With OFR2, we obtain for Zr$_6$Se$_3$S (Amm2) (remark: doubtful: it includes the strain energy of another functional's geometry) a ΔE$_{mix}$ vs. I4/mmm Zr$_3$Se$_2$ and I4/mmm Zr$_3$S$_2$ of 8.564 meV/atom.